Simulation summary

| compound | symmetry | system | experimental value | theory | calculated electronic band gap [eV] |
|---|---|---|---|---|---|
| CdMg₄O₅ | I4̄m2 | - | - | DFT-PBEsol | 1.8 |
| tetragonal BTO | P4mm | +1.2% isotropic strain within the (110) plane | unstrained BaTiO3 (P4mm): band gap = 3.4 eV (bulk) | DFT-HSE06 | 3.3 |